{"compound": "lutetium aluminum oxide (LuAlO3)", "space_group": "Pnma, #62", "method": "r2SCAN", "lattice thermal conductivity along a at 300 K by the Boltzmann equation in r2SCAN [W/(m K)]": 10.37, "lattice thermal conductivity along b at 300 K by the Boltzmann equation in r2SCAN [W/(m K)]": 11.55, "lattice thermal conductivity along c at 300 K by the Boltzmann equation in r2SCAN [W/(m K)]": 11.40, "free path beyond which half of the heat is carried at 300 K by the Boltzmann equation in r2SCAN [nm]": 93.0, "mean lattice thermal conductivity with one isotope of each element at 300 K by the Boltzmann equation in r2SCAN [W/(m K)]": 11.14, "share of the heat-carrying phonons' scattering that is by four-phonon collisions at 300 K by the Boltzmann equation in r2SCAN [%]": 5.8, "lab value": "thermal conductivity 11 W/(m K) (perovskite, single crystal, undoped, approximate literature average), thermal conductivity 11 W/(m K) (perovskite, single crystal, 298 K, undoped, approximate average of literature data)"}
{"compound": "neodymium yttrium iodide (NdYI3)", "space_group": "C2/m, #12", "method": "r2SCAN+rVV10", "remark": "4f levels left out", "theoretical least direct gap [eV]": 0.62}
{"compound": "Dy-Ru-Ga compound Dy2Ru3Ga9", "space_group": "Cmcm, #63", "method": "r2SCAN", "ratio of the second-greatest to the greatest of the three principal plasma energies": 0.96, "share of sunlight that a flat surface absorbs [%]": 48, "transmittance of daylight through a film 10 nm thick [%]": 29, "plasmonic quality −ε1/ε2 at 633 nm": 0.00, "reflectance at 633 nm [%]": 42, "contrast of the reflectance between polarisations at 633 nm [points]": 6}
{"compound": "iron oxide (Fe21O23)", "space_group": "P1, #1", "method": "r2SCAN+U", "net magnetic moment [μB per atom]": 0.00}
{"compound": "ErZn2", "space_group": "Imma", "method": "r2SCAN", "width of the hyperbolic range of photon energy [eV]": 0.00, "chroma C*": 11, "lightness L*": 78.5, "redness a*": 1, "yellowness b*": 11, "least plasma energy over polarisations [eV]": 3.90}
{"compound": "orthorhombic CaHfO3", "space_group": "Pnma", "method": "r2SCAN", "electrons' distance to the next band at their edge [eV]": 0.16, "holes' least distance to the next band, among the states near their edge [eV]": 0.00, "hole mass in the lightest direction [mₑ]": 0.69, "hole mass in the heaviest direction [mₑ]": 3.67, "distance from the holes' edge to the other spin's [eV]": 0.00, "holes' distance to the next band at their edge [eV]": 0.05}
{"compound": "C3Lu2N6", "space_group": "R-3c, #167", "method": "HSE06", "lattice thermal conductivity in its best direction at 300 K by the Boltzmann equation in HSE06 [W/(m K)]": 5.53}
{"compound": "AsCuIn2Te2", "space_group": "Imm2, #44", "method": "r2SCAN+rVV10", "bulk modulus [GPa]": 51}
{"compound": "Ca-Zn compound CaZn11", "space_group": "I4_1/amd, #141", "method": "r2SCAN", "density [g/cm³]": 6.78, "energy above competing phases [meV/atom]": 3, "cohesive energy [eV/atom]": 1.72, "states at Fermi level [per eV per atom]": 0.17}
{"compound": "magnesium cadmium telluride (MgCd7Te8)", "space_group": "F-43m, #216", "system": "(110) surface plane", "method": "r2SCAN+rVV10", "surface energy [J/m²]": 0.39}
{"compound": "Mg4S3Te", "space_group": "Pm-3m, #221", "method": "HSE06", "theoretical band gap [eV]": 2.68}
{"compound": "BaSnS3", "space_group": "Pnma", "method": "r2SCAN+rVV10", "binding energy of the indirect exciton with the ions' screening [eV]": 0.0669, "binding energy of the lowest exciton with the ions' screening [eV]": 0.0669, "radius of the lowest exciton with the ions' screening [Å]": 8.0, "phonon energy under which nine tenths of the ions' screening lies [meV]": 41, "share by which the ions weaken the binding of the lowest exciton, be it direct or indirect [%]": 55}
{"compound": "lanthanum titanium nitride (LaTiN2)", "space_group": "Pmmn, #59", "method": "r2SCAN", "density [g/cm³]": 6.37, "energy above competing phases [meV/atom]": 22, "cohesive energy [eV/atom]": 6.26, "states at Fermi level [per eV per atom]": 0.39}
{"compound": "Sc2Co3Si", "space_group": "P63/mmc", "method": "r2SCAN, from the optical spectrum", "plasma energy of the free electrons [eV]": 2.19}
{"compound": "Li-Ag compound Li13Ag3", "space_group": "Pm-3m, #221", "method": "r2SCAN", "formation energy [eV per atom]": -0.08}
{"compound": "lithium tantalum fluoride (LiTaF6)", "space_group": "R-3, #148", "method": "r2SCAN+D4", "bulk modulus [GPa]": 16}
{"compound": "AgCuSnTe4Zn", "space_group": "I-4, #82", "system": "temperature: 300", "method": "r2SCAN", "lattice thermal conductivity along c at 300 K by the Boltzmann equation in r2SCAN [W/(m K)]": 3.36}
{"compound": "TaBO4", "space_group": "I41/amd", "method": "HSE06", "theoretical least direct gap [eV]": 5.29}
{"compound": "hafnium indium nitride (Hf3InN)", "space_group": "Cmcm, #63", "method": "Ziman's formula (on r2SCAN's electron-phonon coupling, with PBEsol's spin-orbit correction)", "rise of the phonon-limited resistivity with temperature at 300 K in r2SCAN, with any correction for spin-orbit coupling [% per K]": 0.370}
{"compound": "Mg3Ga2S6", "space_group": "R3", "method": "r2SCAN+rVV10", "density [g/cm³]": 2.69, "energy above competing phases [meV/atom]": 73, "cohesive energy [eV/atom]": 3.96}
{"compound": "calcium tantalum oxide (Ca4Ta2O9)", "space_group": "P-3c1, #165", "method": "r2SCAN", "volume [Å³ per atom]": 13.4}
{"compound": "Zr4Ag2O", "space_group": "Fd-3m", "method": "r2SCAN", "formation energy [eV per atom]": -0.87}
{"compound": "orthorhombic GeNi", "method": "PBEsol", "shear modulus [GPa]": 69, "Young's modulus [GPa]": 180}
{"compound": "lanthanum bismuth telluride (LaBi3Te6)", "space_group": "R3m, #160", "method": "r2SCAN+rVV10", "volume [Å³ per atom]": 36.1}